Simulation summary

r2SCAN+U gives V₂InFeO₈ (C2/m) a largest atomic moment of 4.01 μB, a magnetisation of 0.00 T and a lead of parallel spins over the best other order of -4 meV per magnetic atom.

r2SCAN+rVV10 predicts that KGa2RuO6 (Cmcm) has a largest atomic moment of 1.60 μB, a magnetisation of 0.00 T and a lead of parallel spins over the best other order of -73 meV per magnetic atom.

r²SCAN gives NaSr₄GdYAlB₆O₁₈ (P1) (remark: the magnetic order is undecided) a largest atomic moment of 6.84 μB.

HSE06 gives Ni5Sb4O15 (P21) a largest atomic moment of 1.69 μB, a magnetisation of 0.00 T and a lead of parallel spins over the best other order of -14 meV per magnetic atom.

r2SCAN+U gives KBa7Cu4(AsO4)7(SO4) (Pm) a largest atomic moment of 0.71 μB, a magnetisation of 0.00 T and a lead of parallel spins over the best other order of -10 meV per magnetic atom.

r²SCAN gives VNi12CuZn2 (I4/mmm) a largest atomic moment of 0.49 μB, a magnetisation of 0.28 T and a size of the spin polarisation at Fermi level of 58 %.

r²SCAN gives Ga₄Co₃La (P4/mmm) a largest atomic moment of 1.47 μB, a magnetisation of 0.00 T and a size of the spin polarisation at Fermi level of 0.00 %.

r2SCAN+rVV10 predicts that Sr₅Sb₂As (Pnma) (remark: the magnetic order is undecided) has a largest atomic moment of 0.07 μB and a magnetisation of 0.04 T.

r²SCAN predicts that Co₅ThP₃H (Cmcm) has a largest atomic moment of 0.71 μB, a magnetisation of 0.00 T, a size of the spin polarisation at Fermi level of 0.00 % and a lead of parallel spins over the best other order of -8 meV per magnetic atom.

r²SCAN gives Ga₂Fe (P4/mmm) a largest atomic moment of 2.32 μB, a magnetisation of 0.00 T, a size of the spin polarisation at Fermi level of 0.00 % and a lead of parallel spins over the best other order of -81 meV per magnetic atom.

r²SCAN gives BiAl₂Ti₄ (Fmmm) a largest atomic moment of 0.76 μB, a magnetisation of 0.33 T, a size of the spin polarisation at Fermi level of 2 % and a lead of parallel spins over the best other order of 5 meV per magnetic atom.

r²SCAN predicts that cubic perovskite AgNiF3 (Pm-3m) has a largest atomic moment of 1.68 μB, a magnetisation of 0.00 T and a lead of parallel spins over the best other order of -119 meV per magnetic atom.

r²SCAN predicts that VIrTiO₆ (P-42₁m) has a largest atomic moment of 0.84 μB, a magnetisation of 0.00 T and a lead of parallel spins over the best other order of -8 meV per magnetic atom.

r2SCAN+U gives Sc₂Co₃Si₃O₁₂ (Ia-3d) (remark: the magnetic order is undecided) a largest atomic moment of 2.71 μB, a magnetisation of 0.00 T and a lead of parallel spins over the best other order of 0.0 meV per magnetic atom.

r2SCAN+U+rVV10 predicts that Ag2MnTeO6 (P6322) has a largest atomic moment of 2.64 μB, a magnetisation of 0.00 T and a lead of parallel spins over the best other order of -1 meV per magnetic atom.

r²SCAN predicts that Nd₆CaN₇ (R-3) (remark: 4f moments left out; the magnetic order is undecided) has a largest atomic moment of 0.09 μB, a magnetisation of 0.02 T and a size of the spin polarisation at Fermi level of 26 %.

r2SCAN+U+rVV10 predicts that CuS₄O₁₃ (P-1) (remark: the magnetic order is undecided) has a largest atomic moment of 0.79 μB, a magnetisation of 0.05 T and a lead of parallel spins over the best other order of 0.0 meV per magnetic atom.

r²SCAN predicts that OsRu₃P₄ (Pm) has a largest atomic moment of 0.26 μB, a magnetisation of 0.02 T, a size of the spin polarisation at Fermi level of 34 % and a lead of parallel spins over the best other order of -8 meV per magnetic atom.

r²SCAN gives ZrLaAs (P4/nmm) (remark: the magnetic order is undecided) a largest atomic moment of 0.23 μB, a magnetisation of 0.00 T, a size of the spin polarisation at Fermi level of 0.00 % and a lead of parallel spins over the best other order of -1 meV per magnetic atom.

r²SCAN gives γ′-GaNi₃ a largest atomic moment of 0.38 μB, a magnetisation of 0.25 T, a size of the spin polarisation at Fermi level of 59 % and a lead of parallel spins over the best other order of 29 meV per magnetic atom. Experiment gives GaNi3 (Pm-3m) a saturation moment per atom of 0.029 μB (doped with 0.1 at.% Fe; printed per Fe atom, magnetization).

r2SCAN+U gives ilmenite-type MnNiO₃ a largest atomic moment of 2.57 μB, a magnetisation of 0.25 T and a lead of parallel spins over the best other order of -62 meV per magnetic atom. As measured, it has an ordered moment of 2.2 μB (for Mn, neutron diffraction) and a saturation magnetisation of 0.126 T (ilmenite, 298 K).

HSE06 predicts that V₇HfGd₇SiO₃₂ (Fmm2) (remark: the magnetic order is undecided) has a largest atomic moment of 6.91 μB, a magnetisation of 0.13 T and a lead of parallel spins over the best other order of -1 meV per magnetic atom.

r²SCAN gives Ta₅Sr₆O₁₈ (R-3) a largest atomic moment of 0.19 μB, a magnetisation of 0.03 T and a size of the spin polarisation at Fermi level of 30 %.

r2SCAN+U gives Fe₄As₂O₉ (P321) a largest atomic moment of 3.93 μB, a magnetisation of 0.00 T and a lead of parallel spins over the best other order of -133 meV per magnetic atom.